Computed values

[DFT (r2SCAN)] wurtzite ZnO, N_O–S_O complex, charge +2, C1 symmetry, local vibrational mode: the 4th highest of 4, an asymmetric Zn-S-Zn stretch, in a phonon gap: angle of the mode eigenvector to the crystallographic c axis at the defect's sulfur atom = 35 °